EuPa2O6 in P-3m1 was studied in DFT (r2SCAN), where its E<sub>form</sub> equals -3.87 eV per atom.